Calculated properties

Compound; Symmetry; Case; Functional; Remark; Result
gaseous Sb(CF3)Cl2; -; name: dichloro(trifluoromethyl)antimony; G0W0@ωB97X-D3(BJ)//ωB97X-D3(BJ); not checked against measurements; "binding energy of occupied level 14 (counted from the highest, with levels of like energy grouped) 23.5 eV; binding energy of occupied level 15 (counted from the highest, with levels of like energy grouped) 25.2 eV; binding energy of occupied level 16 (counted from the highest, with levels of like energy grouped) 26.0 eV; binding energy of occupied level 17 (counted from the highest, with levels of like energy grouped) 38.3 eV; binding energy of occupied level 18 (counted from the highest, with levels of like energy grouped) 41.0 eV"
rutile SnO₂; P4₂/mnm; Ir-on-Sn substitution, overall spin moment 2 μB when the defect charge is +1, 1 μB when it is 0; r2SCAN; such values missed their lab check; "relaxation energy (charge +1, from the geometry of charge 0) 0.61 eV; Huang Rhys factor (charge +1, from the geometry of charge 0) 11; effective phonon energy (charge +1, along the +1/0 configuration coordinate) 47 meV; relaxation energy (charge 0, from the geometry of charge +1) 0.61 eV; Huang Rhys factor (charge 0, from the geometry of charge +1) 11; effective phonon energy (charge 0, along the +1/0 configuration coordinate) 47 meV"